Computed values

According to r²SCAN+rVV10, Pt3CuGe4 (Pm) has a bulk modulus of 145 GPa.
At the r²SCAN level, W2Co3Si (#194) shows a bulk modulus of 315 GPa.
According to r²SCAN, zinc gallium sulfide (#122) has a bulk modulus of 54 GPa.
According to r²SCAN, Ir2FeGa (#124) has a bulk modulus of 253 GPa.
At the r²SCAN+rVV10 level, Fr4SnTe4 (#218) shows a bulk modulus of 14 GPa.
At the r²SCAN level, TaMn2Fe6 (#36) shows a bulk modulus of 152 GPa.
According to r²SCAN, TaRu3 (#221) has a bulk modulus of 300 GPa.
At the r²SCAN+U level, iron(IV) fluoride (#141) shows a bulk modulus of 63 GPa.